Simulation summary

Within DD-PBE0, diffusion of the As interstitial or interstitialcy along the Σ5 (310)[001] symmetric tilt grain boundary in diamond-cubic Si (charge 0) (remark: not checked against measurements) is found to have a segregation energy from the same defect in bulk Si (negative if bound) of -1.42 eV.